Calculated properties

crystal	symmetry	system	method	result
Cs4ZnSnBi2Te2	Pccm, orthorhombic	temperature: 300	DFT-r2SCAN	phonon thermal conductivity along the c axis at 300 K from r2SCAN Boltzmann transport calculations 0.67 W/m·K
Be6TiGe2O12	P-1, triclinic	temperature: 300	DFT-r2SCAN	phonon thermal conductivity along the c axis at 300 K from r2SCAN Boltzmann transport calculations 19.99 W/m·K; ratio of lattice thermal conductivity to coefficient of linear thermal expansion at 300 K (r2SCAN) 7.54 MW/m
TlCu2TaTe4	C2, monoclinic	temperature: 300	r2SCAN+rVV10	phonon thermal conductivity along the c axis at 300 K from r2SCAN Boltzmann transport calculations 0.29 W/m·K
Tl2SiTe3	P21/c	temperature: 300	r2SCAN+rVV10	phonon thermal conductivity along the c axis at 300 K from r2SCAN Boltzmann transport calculations 0.29 W/m·K
MgAl2GeN4	Pmn21, orthorhombic	temperature: 300	r2SCAN+rVV10	phonon thermal conductivity along the c axis at 300 K from r2SCAN Boltzmann transport calculations 92.95 W/m·K
caesium tantalate (CsTaO3)	P4mm, tetragonal	temperature: 300	DFT-r2SCAN	phonon thermal conductivity along the c axis at 300 K from r2SCAN Boltzmann transport calculations 2.03 W/m·K
ZnAl2SiAs4	I-42m, tetragonal	temperature: 300	DFT-r2SCAN	phonon thermal conductivity along the c axis at 300 K from r2SCAN Boltzmann transport calculations 30.59 W/m·K
Ag2ZnSiTe4	I-42m	temperature: 300	DFT-r2SCAN	phonon thermal conductivity along the c axis at 300 K from r2SCAN Boltzmann transport calculations 1.07 W/m·K
GeSiTe3	P-3, trigonal	temperature: 300	r2SCAN+rVV10	phonon thermal conductivity along the c axis at 300 K from r2SCAN Boltzmann transport calculations 0.69 W/m·K
MgTe	F-43m	temperature: 300	DFT-r2SCAN	phonon thermal conductivity along the c axis at 300 K from r2SCAN Boltzmann transport calculations 18.10 W/m·K
Ca3CdO4	Pm-3m, cubic	temperature: 300	DFT-r2SCAN	phonon thermal conductivity along the c axis at 300 K from r2SCAN Boltzmann transport calculations 12.40 W/m·K
HgZnSnTe4	I-4	temperature: 300	r2SCAN+rVV10	phonon thermal conductivity along the c axis at 300 K from r2SCAN Boltzmann transport calculations 1.44 W/m·K